First-principles data

DFT-LDA predicts that Na4Ca2Ge2ICl11 (space group P1) (close pair) has a calculated widest gap near the Fermi level of 3.447 eV and a calculated gap between filled and empty levels of 3.447 eV. DFT-LDA gives N substituting for O (site 2 of 2) in NaZnSO4F (space group C2/c) (1 in 16) a calculated widest gap near the Fermi level of 2.991 eV and a calculated gap between filled and empty levels of 0.368 eV.